Calculated properties

Within HSE06-D3(BJ)//r2SCAN+rVV10, the etch step (*O)3Si(CF3) + HCl(g) → (*O)2SiCl(CF3) + *OH (HCl breaking the Si-O back bond) on (101) surface of α-cristobalite SiO2 with a single-silanol density of 4.9 nm⁻² (1.63 nm² cell) is found to have a theoretical gap of the thin slab with its surface states (before the step) of 7.87 eV, a highest occupied level of the slab (before the step, relative to vacuum) of -9.34 eV, a lowest unoccupied level of the slab (before the step, relative to vacuum) of -1.47 eV, a theoretical gap of the thin slab with its surface states (at the transition state) of 7.01 eV and a theoretical gap of the thin slab with its surface states (with the products adsorbed) of 7.65 eV.